Simulation summary

At the WC level, In2GaAl3P6 (indium gallium aluminum phosphide) (P31m) shows a conduction-band effective mass of 0.32 m_0. At the DFT (PBE) level, the (001) surface of Cr2VTe4 (chromium vanadium telluride) (C2/m) (18.4 Å thick film) shows an average nearest-neighbor distance of 2.696 Å, an extent of the slab's atomic coordinates along the surface normal of 17.59 Å and a closest atom–atom distance of 2.573 Å.